First-principles data

We ran HSE06 on r2SCAN geometries on an O atom (neighbours Ga at 1.81 Å (which has 3 O), Ga at 1.82 Å (4 O), Zn at 2.05 Å (5 O); 3.06 Å from the defect) at an O vacancy holding one H (charge 0; as H on metal; the missing O was bonded to 2 Ga and 1 Zn; nearest metals Ga at 1.6 Å, Ga at 1.9 Å, Zn at 2.3 Å, Ga at 3.0 Å and Ga at 3.3 Å) in amorphous gallium-zinc oxide (5:1 Ga:Zn) (remark: not checked against measurements; a learned potential made the glass; this form is never the stable one in HSE06) and found that its ¹⁷O isotropic hyperfine coupling constant is -23.3 MHz, its ¹⁷O hyperfine coupling Axx (smallest-magnitude principal value) is -11.4 MHz, its intermediate-magnitude principal value of the ¹⁷O hyperfine tensor is -12.0 MHz and its ¹⁷O hyperfine tensor eigenvalue of greatest magnitude is -46.5 MHz.
We ran LAK on r2SCAN geometries on an O atom (neighbours Ga at 1.83 Å (which has 4 O), In at 2.10 Å (2 O), In at 2.12 Å (6 O); 3.21 Å from the defect) at an O vacancy holding one H (charge 0; as H on metal; the missing O was bonded to 1 In, 1 Ga and 1 Zn; nearest metals Ga at 1.7 Å, Zn at 1.9 Å, In at 2.5 Å, In at 3.7 Å and In at 3.9 Å) in amorphous In-Ga-Zn oxide (In:Ga:Zn = 2:1:1) (remark: not checked against measurements; a learned potential made the glass; it may ionize in a larger cell; this form is never the stable one in HSE06) and found that its ¹⁷O isotropic hyperfine coupling constant is -51.6 MHz, its ¹⁷O hyperfine coupling Axx (smallest-magnitude principal value) is -43.6 MHz, its intermediate-magnitude principal value of the ¹⁷O hyperfine tensor is -43.9 MHz and its ¹⁷O hyperfine tensor eigenvalue of greatest magnitude is -67.2 MHz.
We ran DFT (r2SCAN) on an O atom (neighbours Ga at 1.82 Å (which has 4 O), Ga at 1.88 Å (3 O), Ga at 1.90 Å (5 O); 2.89 Å from the defect) at an O vacancy with one H 2.3 Å away (charge 0; as H on metal; the missing O was bonded to 2 Ga and 1 Zn; the metals nearest to the vacant site are Ga at 1.6 Å, Zn at 2.6 Å, Ga at 2.9 Å, Zn at 3.4 Å and Ga at 3.4 Å) in amorphous In-Ga-Zn oxide (In:Ga:Zn = 2:3:1) (remark: not checked against measurements; a learned potential made the glass; this form is never the stable one in HSE06) and found that its ¹⁷O isotropic hyperfine coupling constant is -66.9 MHz, its ¹⁷O hyperfine coupling Axx (smallest-magnitude principal value) is -55.9 MHz, its intermediate-magnitude principal value of the ¹⁷O hyperfine tensor is -56.4 MHz and its ¹⁷O hyperfine tensor eigenvalue of greatest magnitude is -88.3 MHz.
We ran LAK on r2SCAN geometries on an O atom (neighbours Ga at 1.86 Å (which has 4 O), Zn at 2.01 Å (4 O), Zn at 2.06 Å (4 O), In at 2.43 Å (4 O); 5.17 Å from the defect) at an O vacancy holding one H (charge 0; as H on metal; the missing O was bonded to 2 In and 2 Zn; nearest metals Zn at 1.7 Å, Zn at 1.8 Å, Ga at 2.7 Å, In at 2.7 Å and Ga at 3.3 Å) in amorphous InGaZnO₄ cooled from the melt at 270 K/ps (remark: not checked against measurements; a learned potential made the glass; it may ionize in a larger cell; this form is never the stable one in HSE06) and found that its ¹⁷O isotropic hyperfine coupling constant is -97.0 MHz, its ¹⁷O hyperfine coupling Axx (smallest-magnitude principal value) is -86.0 MHz, its intermediate-magnitude principal value of the ¹⁷O hyperfine tensor is -86.0 MHz and its ¹⁷O hyperfine tensor eigenvalue of greatest magnitude is -118 MHz.
When an O atom (neighbours Ga at 1.84 Å (which has 4 O), Ga at 1.92 Å (5 O), In at 2.15 Å (4 O); 5.39 Å from the defect) at an O vacancy holding one H (charge 0; as H on metal; the missing O was bonded to 3 Ga and 1 Zn; nearest metals Ga at 1.7 Å, Ga at 1.9 Å, Ga at 2.5 Å, Zn at 2.7 Å and Ga at 3.6 Å) in amorphous 1:4:1 indium-gallium-zinc oxide is calculated with LAK on r2SCAN geometries (remark: not checked against measurements; a learned potential made the glass; it may ionize in a larger cell; this form is never the stable one in HSE06), the ¹⁷O isotropic hyperfine coupling constant is -90.0 MHz, the ¹⁷O hyperfine coupling Axx (smallest-magnitude principal value) is -75.0 MHz, the intermediate-magnitude principal value of the ¹⁷O hyperfine tensor is -75.0 MHz and the ¹⁷O hyperfine tensor eigenvalue of greatest magnitude is -120 MHz.
When an O atom (neighbours Ga at 1.83 Å (which has 4 O), Zn at 1.90 Å (3 O), Zn at 2.00 Å (5 O); 2.53 Å from the defect) at an O vacancy (charge +1; the missing O was bonded to 2 Ga and 1 Zn; nearest metals Zn at 1.4 Å, Ga at 2.1 Å, Ga at 2.5 Å, Ga at 2.7 Å and Ga at 3.3 Å) in amorphous gallium-zinc oxide (1:2 Ga:Zn) is calculated with DFT (r2SCAN) (remark: not checked against measurements; a learned potential made the glass; this form is never the stable one in HSE06), the ¹⁷O isotropic hyperfine coupling constant is -69.0 MHz, the ¹⁷O hyperfine coupling Axx (smallest-magnitude principal value) is -57.2 MHz, the intermediate-magnitude principal value of the ¹⁷O hyperfine tensor is -57.6 MHz and the ¹⁷O hyperfine tensor eigenvalue of greatest magnitude is -92.3 MHz.
We ran LAK on r2SCAN geometries on an O atom (neighbours Ga at 1.86 Å (which has 4 O), Zn at 1.99 Å (4 O), Zn at 1.99 Å (2 O), Zn at 2.14 Å (5 O); 3.02 Å from the defect) at an O vacancy holding one H (charge 0; as H on metal; the missing O was bonded to 2 Ga and 1 Zn; nearest metals Ga at 1.7 Å, Zn at 2.0 Å, Ga at 2.9 Å, Zn at 3.0 Å and Zn at 3.3 Å) in amorphous gallium-zinc oxide (1:5 Ga:Zn) (remark: not checked against measurements; a learned potential made the glass; it may ionize in a larger cell; this form is never the stable one in HSE06) and found that its ¹⁷O isotropic hyperfine coupling constant is -69.7 MHz, its ¹⁷O hyperfine coupling Axx (smallest-magnitude principal value) is -63.0 MHz, its intermediate-magnitude principal value of the ¹⁷O hyperfine tensor is -63.2 MHz and its ¹⁷O hyperfine tensor eigenvalue of greatest magnitude is -82.9 MHz.
We ran HSE06 on r2SCAN geometries on an O atom (neighbours Ga at 1.85 Å (which has 4 O), Ga at 1.87 Å (4 O), In at 2.37 Å (5 O); 2.79 Å from the defect) at an O vacancy (charge +1; the missing O was bonded to 1 In and 2 Ga; nearest metals Ga at 1.6 Å, In at 1.8 Å, Ga at 2.6 Å, Ga at 3.3 Å and In at 3.4 Å) in amorphous indium-gallium oxide (1:2 In:Ga) (remark: not checked against measurements; a learned potential made the glass; this form is never the stable one in HSE06) and found that its ¹⁷O isotropic hyperfine coupling constant is -69.8 MHz, its ¹⁷O hyperfine coupling Axx (smallest-magnitude principal value) is -60.2 MHz, its intermediate-magnitude principal value of the ¹⁷O hyperfine tensor is -60.6 MHz and its ¹⁷O hyperfine tensor eigenvalue of greatest magnitude is -88.6 MHz.
When an O atom (neighbours Zn at 1.98 Å (which has 4 O), Zn at 2.08 Å (4 O), In at 2.14 Å (3 O), In at 2.21 Å (6 O); 3.0 Å from the defect) at an O vacancy holding one H (charge 0; as H on metal; the missing O was bonded to 2 In and 1 Ga; nearest metals Ga at 1.8 Å, In at 2.4 Å, In at 2.5 Å, Ga at 3.1 Å and Zn at 3.2 Å) in amorphous 3:1:2 indium-gallium-zinc oxide is calculated with HSE06 on r2SCAN geometries (remark: not checked against measurements; a learned potential made the glass; it may ionize in a larger cell; this form is never the stable one in HSE06), the ¹⁷O isotropic hyperfine coupling constant is -41.8 MHz, the ¹⁷O hyperfine coupling Axx (smallest-magnitude principal value) is -32.4 MHz, the intermediate-magnitude principal value of the ¹⁷O hyperfine tensor is -32.6 MHz and the ¹⁷O hyperfine tensor eigenvalue of greatest magnitude is -60.4 MHz.
When an O atom (neighbours Ga at 1.87 Å (which has 4 O), Ga at 1.88 Å (3 O), Ga at 1.91 Å (4 O); 3.26 Å from the defect) at an O vacancy holding one H (charge 0; as H on metal; the missing O was bonded to 1 Ga and 2 Zn; nearest metals Zn at 1.6 Å, Ga at 1.9 Å, Zn at 1.9 Å, Ga at 3.3 Å and Ga at 3.4 Å) in amorphous Ga-Zn oxide (Ga:Zn = 1:1) is calculated with DFT (r2SCAN) (remark: not checked against measurements; a learned potential made the glass; this form is never the stable one in HSE06), the ¹⁷O isotropic hyperfine coupling constant is -123 MHz, the ¹⁷O hyperfine coupling Axx (smallest-magnitude principal value) is -111 MHz, the intermediate-magnitude principal value of the ¹⁷O hyperfine tensor is -111 MHz and the ¹⁷O hyperfine tensor eigenvalue of greatest magnitude is -147 MHz.
When an O atom (neighbours In at 2.04 Å (which has 5 O), In at 2.13 Å (5 O), In at 2.30 Å (6 O); 3.77 Å from the defect) at an O vacancy holding one H (charge 0; as H on metal; the missing O was bonded to 3 In; nearest metals Ga at 2.0 Å, In at 2.3 Å, In at 2.3 Å, In at 2.6 Å and In at 3.7 Å) in amorphous 4:1:1 indium-gallium-zinc oxide is calculated with HSE06 on r2SCAN geometries (remark: not checked against measurements; a learned potential made the glass; the structure isn't a minimum in HSE06; it may ionize in a larger cell; this form is never the stable one in HSE06), the ¹⁷O isotropic hyperfine coupling constant is -54.1 MHz, the ¹⁷O hyperfine coupling Axx (smallest-magnitude principal value) is -39.3 MHz, the intermediate-magnitude principal value of the ¹⁷O hyperfine tensor is -40.3 MHz and the ¹⁷O hyperfine tensor eigenvalue of greatest magnitude is -82.7 MHz.
When an O atom (neighbours Zn at 2.06 Å (which has 4 O), In at 2.20 Å (5 O), In at 2.24 Å (5 O), In at 2.53 Å (6 O), In at 2.54 Å (6 O); 2.89 Å from the defect) at an O vacancy with one H 2.1 Å away (charge 0; as H on metal; the missing O was bonded to 2 In, 1 Ga and 1 Zn; the metals nearest to the vacant site are In at 1.7 Å, In at 1.8 Å, Ga at 2.5 Å, Zn at 2.6 Å and Zn at 3.2 Å) in amorphous 2:1:3 indium-gallium-zinc oxide is calculated with HSE06 on r2SCAN geometries (remark: not checked against measurements; a learned potential made the glass; this form is never the stable one in HSE06), the ¹⁷O isotropic hyperfine coupling constant is -30.6 MHz, the ¹⁷O hyperfine coupling Axx (smallest-magnitude principal value) is -20.2 MHz, the intermediate-magnitude principal value of the ¹⁷O hyperfine tensor is -20.3 MHz and the ¹⁷O hyperfine tensor eigenvalue of greatest magnitude is -51.3 MHz.